Computed values

crystal	space group	method	average volume per atom [Å^3/atom]
sodium nickel oxide (Na4NiO4)	No. 2	r2SCAN meta-GGA	12.9